{"compound": "α-cristobalite SiO2(101) with 4.9 single silanols per nm²", "system": "C atom (in C13H17Hf; bonded to 3 H and C; one of 2 alike) of the adsorbed product of the step O-H* + Hf(MeCp)2Me(OMe) → O-Hf(MeCp)2Me* + MeOH, coverage 0.61 per nm²", "method": "PBEsol ΔSCF on r2SCAN+rVV10 geometries", "remark": "not checked against measurements; the product may have lower forms", "core-level C 1s binding-energy shift (relative to C bonded to 3 H and C in gaseous Hf(MeCp)2Me(OMe)) [eV]": -0.37}
{"compound": "vapor-phase exchange reaction of MoF5 with SiH3N(CH3)2 yielding Mo(N(CH3)2)F4 and SiH3F", "method": "ωB97X-D3(BJ)", "d(Mo–N) of the new bond in the first product [Å]": 1.86, "Mayer bond order of the first product's new molybdenum–nitrogen bond": 1.33, "Mo Hirshfeld charge (first product) [e]": 0.96, "length of the newly formed Si–F bond in the second product [Å]": 1.61, "Mayer's bond order for the new silicon-fluorine bond in the second-listed product": 1.06, "Hirshfeld charge on Si in the second product [e]": 0.43}